Simulation summary

r2SCAN+rVV10 predicts that I4/mmm ZrH2(112) on P4/mbm YB4(001) has a work of separation of 3.34 J m⁻², a smallest cross-interface atomic separation of 2.18 angstrom and a work function of ZrH2 minus that of YB4 of -1.47 eV.

r2SCAN+rVV10 gives an AgAlTe2(101)/Zr3GeO8(101) junction a work of separation of 1.43 J m⁻², a smallest cross-interface atomic separation of 1.74 angstrom and an interface dipole potential of 1.45 eV.

r2SCAN+rVV10 gives a hexagonal MoS2(0001)/rhombohedral InSe(0001) junction a work of separation of 0.27 J m⁻², a smallest cross-interface atomic separation of 3.40 angstrom and an interface dipole potential of 0.00 eV.

r2SCAN+rVV10 predicts that a SmRh(100)/ScN(100) junction (remark: this method failed a lab check: work of separation) has a work of separation of 2.41 J m⁻².